Computed values

## In4Al2Sb3As3 (P-4m2), -2.4% biaxial strain in the (001) plane
DFT-HSE06 results
strong-absorption onset (α = 10 μm⁻¹): 2.075 eV
reflectivity at 589 nm: 35.03 %
RI at 589 nm: 3.831
RI at 193 nm: 1.057
optical constant k at λ = 193 nm: 2.478

## Mn3Si4 (I4/mmm, tetragonal), ISPIN = 1
MS-B86bl results
remark: doubtful: it includes the strain energy of another functional's geometry
energy relative to the FM-initialized state: 16.01 meV per Mn atom

## Sr2MgH6 (P-3m1, trigonal), +2% strain applied along the [11-20] axis
mBEEF results
remark: doubtful
orientationally averaged effective hole mass (harmonic average): 0.630 m0

## SnC6Si (Amm2, orthorhombic), -2% strain applied along the [010] axis
DFT-HSE06 results
theoretical E_gap: 0.00 eV

## NaLiZnTe2 (P3m1, trigonal)
SevenNet-0+D3(BJ) (machine-learned potential) results
G_Hill: 11.65 GPa
VRH Young's modulus: 30.83 GPa
single-crystal elastic constant C11: 52.14 GPa
single-crystal elastic constant C12: 24.83 GPa
single-crystal elastic constant C13: 18.41 GPa
single-crystal elastic constant C33: 38.57 GPa

## Hf3Pb2 (P4/mbm, tetragonal)
DFT-PBEsol results
single-crystal elastic constant C33: 153.0 GPa
single-crystal elastic constant C44: 73.10 GPa
Poisson's ratio (Voigt–Reuss–Hill average): 0.306
polycrystalline P-wave velocity: 3.584 km/s
polycrystalline shear wave velocity: 1.895 km/s
Debye temperature from elastic constants: 223.1 K

## MgCoPtIn (P4/mmm, tetragonal)
DFT-PBEsol results
ΔE_f: -0.28 eV per atom

## CrHfF6 (R-3, rhombohedral)
vdW-DF-cx results
net magnetization: 0.50 μ_B/atom

## WFeIr2 (P4/mmm, tetragonal), lattice parameters set to NbFeIr2 values
DFT-PBEsol results
polycrystalline shear wave velocity: 3.254 km/s
Debye temperature from elastic constants: 447.2 K

## Bi2LaGaO6 (R3, rhombohedral)
DD-RSH-CAM results
strong-absorption onset (α = 10 μm⁻¹): 4.849 eV
reflectivity at 589 nm: 14.94 %
RI at 589 nm: 2.260
optical constant k at λ = 589 nm: 0.000
RI at 193 nm: 2.899
optical constant k at λ = 193 nm: 1.274

## La2Au2AlInGa4 (Pmm2, orthorhombic)
r2SCAN+rVV10+SOC results
D(E) averaged from about 0.2 eV below to about 0.2 eV above E_F: 0.250 states/eV per atom

## Hf3V2O10 (R-3m, rhombohedral)
DFT-r2SCAN results
a-axis length: 3.492 Å
c: 42.20 Å
crystal density: 8.912 g cm⁻³
mean NN distance: 2.085 Å

## Al2B4As3PSb2 (Cm, monoclinic), +1.5% strain applied along the [010] axis
DFT-HSE06 results
a-axis length: 19.28 Å
b lattice parameter: 3.723 Å
c: 6.331 Å
crystal density: 4.608 g cm⁻³
mean NN distance: 2.170 Å
shortest Sb–X distance (X in the first shell): 2.246 Å

## UCu2P2 (P-3m1)
DFT-PBEsol results
atomic volume: 16.2 Å^3/atom

## Sc2SbS (Pmmn, orthorhombic)
PET-OMAD-S (machine-learned potential) results
G_Hill: 46.27 GPa
VRH Young's modulus: 115.7 GPa
Poisson's ratio (Voigt–Reuss–Hill average): 0.251
polycrystalline P-wave velocity: 5.382 km/s
polycrystalline shear wave velocity: 3.104 km/s
Debye temperature from elastic constants: 371.5 K

## HfAl2Ta6C6 (Immm, orthorhombic)
PET-MAD-S 1.6 (machine-learned potential) results
remark: without LO-TO splitting
top zone-centre optical mode: 741 1/cm

## Rh8Fe (I4/mmm, tetragonal)
SevenNet-l3i5 (machine-learned potential) results
atomic volume: 13.9 Å^3/atom

## B7N5P2 (I-4m2, tetragonal)
DFT-PBEsol results
atomic volume: 7.3 Å^3/atom

## Sn6GeSi3 (R3m)
PET-OMAD-S (machine-learned potential) results
atomic volume: 28.6 Å^3/atom

## Ba3ZnSe4 (R-3c, rhombohedral), +1.6% strain applied along the [0001] axis
DFT-HSE06 results
strong-absorption onset (α = 10 μm⁻¹): 3.545 eV
reflectivity at 589 nm: 16.38 %
RI at 589 nm: 2.360
optical constant k at λ = 589 nm: 0.000
RI at 193 nm: 2.363
optical constant k at λ = 193 nm: 1.857

## Mo2VReS8 (Imm2, orthorhombic)
PET-OMat-S+D3(BJ) (machine-learned potential) results
bulk elastic modulus: 56 GPa

## BaBiAsO6 (P312)
mBJ results
remark: doubtful
orientationally averaged effective hole mass (harmonic average): 7.493 m0

## Ti4NbCo5 (P4/mmm), -2.4% biaxial strain in the (100) plane, other dimensions held
SevenNet-0 (machine-learned potential) results
E_strain: 17.57 meV per atom
average in-plane normal stress (+ tensile, − compressive): -9.268 GPa

## hexagonal Sb2Te
HSE06+D3(BJ) results
theoretical E_gap: 0.00 eV